Computed values

monoclinic HfO2 (space group P21/c), (001) surface, 7.9 Å film by PET-OMat-S+D3(BJ) (machine-learned potential) (remark: doubtful: the cells may differ in a second way, such as a distortion that only some of them made, so their differences needn't come from the stated change) => surface energy 1.68 J/m²
delta′-Ti2N(001) surface (space group I4_1/amd, No. 141), 11.0 Å film by rev-vdW-DF2 (remark: doubtful: it includes the strain energy of another functional's geometry) => surface energy 2.16 J/m²
TaNbN2(010) surface (space group Pmm2, No. 25), 7.3 Å film by DFT-r2SCAN => surface energy 3.30 J/m²
Mg5ZnO6(100) surface (space group C2/m, No. 12), 12.7 Å film by PET-OMAD-S (machine-learned potential) => surface energy 0.94 J/m²